First-principles data

We ran r2SCAN+U+rVV10 on RuFe2I8 (C2/m, no. 12) and found that its volume per atom is 35.9 Å³ per atom.